Computed values

We ran HSE06 on Ti_Mo defect in a free-standing 2H-MoSe₂ monolayer (remark: such sites, shapes and spins missed their lab check) and found that its Ti–Se bond length to the nearest neighbor (q = +1) is 2.53 Å, its q_Bader(Ti), charge state +1 is 1.63 e, its Ti–Se bond length to the nearest neighbor (q = 0) is 2.52 Å, its q_Bader(Ti), charge state 0 is 1.61 e, its total spin magnetisation (q = -1) is 1 μB and its Ti–Se bond length to the nearest neighbor (q = -1) is 2.49 Å.

We ran HSE06 on interstitial Ti in gamma-InSe (remark: this charge state isn't settled) and found that its nearest-neighbor Ti-Se distance (charge state +2) is 2.74 Å.

When Ti incorporated on the Zn sublattice in ZnSe is calculated with DD-RSH-CAM, the nearest-neighbor Ti-Se distance (charge state +2) is 2.39 Å, the off-center distance of the Ti dopant, charge state +2 is 0.05 Å, the nearest-neighbor Ti-Se distance (charge state +1) is 2.48 Å, the off-center distance of the Ti dopant, charge state +1 is 0.07 Å, the nearest-neighbor Ti-Se distance (charge state 0) is 2.54 Å and the off-center distance of the Ti dopant, charge state 0 is 0.04 Å.

When Ti_Pt defect in a free-standing 1T-PtSe₂ monolayer is calculated with HSE06 (remark: r2SCAN+rVV10 and HSE06 give different structures; such sites, shapes and spins missed their lab check), the Ti–Se bond length to the nearest neighbor (q = -1) is 2.63 Å and the q_Bader(Ti), charge state -1 is 1.67 e.